Crystal  Theory  Remark  Result
Si* on Al-terminated γ-TiAl(110)  rev-vdW-DF2  this method missed its lab check  reaction energy of formation from gaseous SiH4 and gaseous H2 -0.22 eV
SiFI adsorbed on the Ni/Si termination of NiSi(111)  optB88-vdW//rev-vdW-DF2  the same calculation in rev-vdW-DF2 missed its lab check; the surface itself rearranges; an adsorbate has partly split  formation energy relative to HF(g), SiH4(g), HI(g) and H2(g) -2.98 eV